DFT results

[PBEsol] BeZn7Te8 (Amm2), In substituting for Zn (site 1 of 4), 1 in 14: substitution energy = 1.31 eV